Calculations on fluorine on the (111) surface of silicon with GGA-PBEsol (remark: counted from the hydrogen-terminated face) yield a surface stress change of -0.379 N/m.

Calculations on the −3% strained Si-terminated 3C-SiC(111) surface functionalized with ⅔ CN and ⅓ Br with LDA (remark: counted from the hydrogen-terminated face) yield a surface stress change of -4.62 N/m.

With LDA, we obtain for ⅓ Br + ⅓ CN + ⅓ I on Si(111) at −2% strain (remark: counted from the hydrogen-terminated face) a surface stress change of -0.485 N/m.

Calculations on CN/F/P-terminated 3C-SiC(111) (C face, θ = 1/3 each, ε = +2%) with GGA-PBEsol (remark: counted from the hydrogen-terminated face) yield a surface stress change of -4.84 N/m.

Calculations on Si(111) with mixed H/I/SH termination (1/3 ML each) under −2.5% strain with GGA-PBEsol (remark: counted from the hydrogen-terminated face) yield a surface stress change of -0.154 N/m.